Calculated properties

Q: What does r2SCAN give for the (101) surface of Y5RhPd4 in P4/mmm (13.5 Å film)?
A: The mean distance to the nearest neighbour is 2.881 Å, the distance between the film's outermost nuclei is 12.57 Å and the shortest distance between two atoms is 2.671 Å.